Simulation summary

[DD-RSH-CAM] B4C (space group Cm), tellurium at the carbon position (Te_C), 2a site, CN = 6 (B), d_avg = 1.74 Å: Te–B nearest-neighbour bond length for charge +2 = 1.97 Å, off-center distance of the Te dopant, charge state +2 = 0.27 Å, Te–B nearest-neighbour bond length for charge 0 = 2.01 Å, off-center distance of the Te dopant, charge state 0 = 0.37 Å, Te–B nearest-neighbour bond length for charge -2 = 2.07 Å, off-center distance of the Te dopant, charge state -2 = 0.99 Å